DFT results

Y4Al5Zn [Amm2] (+0.5% uniaxial strain along [100]) was studied in DFT (r2SCAN), where its density of states within about 0.2 eV of the Fermi energy equals 0.721 states/eV per atom, its energy relative to the unstrained structure equals 0.200 meV/atom and its uniaxial stress (tension positive) equals 0.616 GPa.